{"formula": "ZrMn2Zn3", "sg": "P4/mmm", "case": "-3% biaxial strain in the (001) plane, other dimensions held", "xc": "DFT (r2SCAN)", "density of states within about 0.4 eV of the Fermi level [states/eV per atom]": 0.480, "largest spin moment on one atom [μB]": 3.786, "energy relative to the unstrained cell [meV/atom]": 19.16, "mean in-plane stress, positive in tension [GPa]": -7.022}
{"formula": "monoclinic NiCoPt10", "sg": "No. 10", "xc": "r²SCAN+rVV10", "remark": "not the ground state", "density of states within about 0.4 eV of the Fermi level [states/eV per atom]": 0.892, "spin polarisation near the Fermi level [%]": -20.08, "largest spin moment on one atom [μB]": 2.403}
{"formula": "hexagonal Ga3Hf5", "sg": "No. 193", "case": "biaxially strained by +0.8% in the (0001) plane", "xc": "DFT-PBEsol", "density of states within about 0.4 eV of the Fermi level [states/eV per atom]": 0.803, "energy relative to the unstrained cell [meV/atom]": 2.128, "mean in-plane stress, positive in tension [GPa]": 2.274}
{"formula": "Pt2VMo2Se10", "sg": "P-3m1", "xc": "hybrid DFT (HSE06)", "density of states within about 0.4 eV of the Fermi level [states/eV per atom]": 0.234, "spin polarisation near the Fermi level [%]": 50.31, "largest spin moment on one atom [μB]": 1.800}
{"formula": "orthorhombic CuPd6Nb", "sg": "No. 38", "case": "under biaxial strain of +3% in the (010) plane, other dimensions fixed", "xc": "DFT (r2SCAN)", "density of states within about 0.4 eV of the Fermi level [states/eV per atom]": 0.721, "mean in-plane stress, positive in tension [GPa]": 10.70}
{"formula": "trigonal Y3As2Bi", "sg": "No. 164", "case": "33% unlike-species pairs, P3m1 ordering", "xc": "DFT (r2SCAN)", "remark": "doubtful: a label or description may not fit the structure that was computed", "density of states within about 0.4 eV of the Fermi level [states/eV per atom]": 0.153, "energy relative to the P-3m1 order with 33% unlike pairs [meV/atom]": -0.534}
{"formula": "monoclinic AlGa5N3As3", "sg": "No. 8", "xc": "DFT-PBEsol", "density of states within about 0.4 eV of the Fermi level [states/eV per atom]": 0.063}
{"formula": "trigonal ZnNi3Mn2", "sg": "No. 164", "xc": "BEEF-vdW", "density of states within about 0.4 eV of the Fermi level [states/eV per atom]": 0.600, "spin polarisation near the Fermi level [%]": -31.50, "largest spin moment on one atom [μB]": 3.565}
{"formula": "HfTi2PdNi3Sb4", "sg": "Pm", "xc": "DFT-PBEsol", "density of states within about 0.4 eV of the Fermi level [states/eV per atom]": 0.476, "shear modulus (Hill average) [GPa]": 45.05, "Young's modulus (Hill average) [GPa]": 119.1, "Poisson's ratio (Hill average)": 0.322, "longitudinal speed of sound in a polycrystal [km/s]": 4.438, "transverse speed of sound in a polycrystal [km/s]": 2.272}
{"formula": "monoclinic Ti4SeS3Te4", "sg": "No. 8", "case": "in the Hf4SeS3Te4 lattice", "xc": "r²SCAN+D3(BJ)", "density of states within about 0.4 eV of the Fermi level [states/eV per atom]": 0.367}
{"formula": "tetragonal In8CuPdNi2", "sg": "No. 89", "xc": "DFT-PBEsol", "density of states within about 0.4 eV of the Fermi level [states/eV per atom]": 0.453, "elastic constant C11 [GPa]": 127.2, "elastic constant C12 [GPa]": 73.79, "elastic constant C13 [GPa]": 74.38, "elastic constant C33 [GPa]": 110.6, "longitudinal speed of sound in a polycrystal [km/s]": 3.714}
{"formula": "Nb2Ni", "sg": "Cmmm", "case": "Cmmm order", "xc": "optPBE-vdW", "density of states within about 0.4 eV of the Fermi level [states/eV per atom]": 1.158, "highest zone-centre vibration of the computed cell [cm⁻¹]": 251.8, "energy relative to the Fmmm order [meV/atom]": 88.85}
{"formula": "tetragonal CrRaS2", "sg": "No. 129", "case": "nonmagnetic calculation", "xc": "SCAN", "density of states within about 0.4 eV of the Fermi level [states/eV per atom]": 1.407}
{"formula": "monoclinic Bi8TeSe3P2", "sg": "No. 6", "xc": "mBEEF", "density of states within about 0.4 eV of the Fermi level [states/eV per atom]": 0.352}
{"formula": "rhombohedral V3TiTe8", "sg": "No. 166", "case": "120° magnetic order", "xc": "rVV10", "density of states within about 0.4 eV of the Fermi level [states/eV per atom]": 0.787, "largest spin moment on one atom [μB]": 1.198, "energy relative to the parallel start [meV per V atom]": 39.02}
{"formula": "monoclinic Ti3HfSe8", "sg": "No. 12", "xc": "GFN1-xTB (tight binding)", "remark": "doubtful: it relaxed to a cell whose proportions differ from the given one's by over 8%", "density of states within about 0.4 eV of the Fermi level [states/eV per atom]": 1.620, "shear modulus (Hill average) [GPa]": 41.08, "Young's modulus (Hill average) [GPa]": 102.8, "Poisson's ratio (Hill average)": 0.251, "longitudinal speed of sound in a polycrystal [km/s]": 4.375, "transverse speed of sound in a polycrystal [km/s]": 2.521}
{"formula": "rhombohedral SnZr3NbO10", "sg": "No. 160", "xc": "SCAN+rVV10", "density of states within about 0.4 eV of the Fermi level [states/eV per atom]": 0.239}
{"formula": "Al2IrCrO8", "sg": "Cmmm", "case": "on the lattice of Sc2IrCrO8", "xc": "DFT (r2SCAN)", "density of states within about 0.4 eV of the Fermi level [states/eV per atom]": 0.380, "spin polarisation near the Fermi level [%]": 43.19, "largest spin moment on one atom [μB]": 2.244}
{"formula": "monoclinic MoV2WSe8", "sg": "No. 8", "case": "biaxially strained by -1.6% in the (100) plane", "xc": "r²SCAN+D3(BJ)", "density of states within about 0.4 eV of the Fermi level [states/eV per atom]": 0.373, "energy relative to the unstrained cell [meV/atom]": 7.101, "mean in-plane stress, positive in tension [GPa]": -3.625}
{"formula": "tetragonal SnPu3", "sg": "No. 99", "xc": "HSE03", "remark": "doubtful: the cells may be in different spin or electronic states, so their differences needn't come from the stated change", "density of states within about 0.4 eV of the Fermi level [states/eV per atom]": 0.805, "largest spin moment on one atom [μB]": 5.205}
{"formula": "trigonal Pt4NbSe8Te2", "sg": "No. 156", "case": "pressure: 2 GPa", "xc": "DFT (LDA)", "density of states within about 0.4 eV of the Fermi level [states/eV per atom]": 0.376}
{"formula": "tetragonal CuCoO4", "sg": "No. 109", "case": "in the IrCuO4 lattice", "xc": "DFT-PBEsol", "density of states within about 0.4 eV of the Fermi level [states/eV per atom]": 0.744, "spin polarisation near the Fermi level [%]": -33.72, "shear modulus (Hill average) [GPa]": 48.65, "Young's modulus (Hill average) [GPa]": 123.3, "elastic constant C11 [GPa]": 208.5, "elastic constant C12 [GPa]": -2.07}
{"formula": "monoclinic AlOsO4", "sg": "No. 14", "xc": "BEEF-vdW", "density of states within about 0.4 eV of the Fermi level [states/eV per atom]": 0.499, "spin polarisation near the Fermi level [%]": -25.92, "largest spin moment on one atom [μB]": 0.584}
{"formula": "orthorhombic Pd6FeMg", "sg": "No. 65", "xc": "vdW-DF2", "density of states within about 0.4 eV of the Fermi level [states/eV per atom]": 0.937, "spin polarisation near the Fermi level [%]": -26.48, "largest spin moment on one atom [μB]": 3.123}